1. orthorhombic Al5As3Se3 in No. 25: r2SCAN meta-GGA rigidity modulus 30 GPa, Young's modulus of elasticity 76 GPa
2. cubic Pt3Bi2S2 in No. 199: r²SCANh formation energy from the elements -0.41 eV per atom